rhombohedral LAO (space group R-3c), As replacing La; DD-RSH-CAM; nearest-neighbour As–O distance, charge state -2 1.94 Å; displacement of As from the lattice site in charge state -2 0.72 Å